Calculated properties

crystal	symmetry	theory	remark	net magnetic moment [μB/atom]
AgPd2Al5O8(OH)2	#10	r2SCAN meta-GGA	the magnetic order is undecided	0.0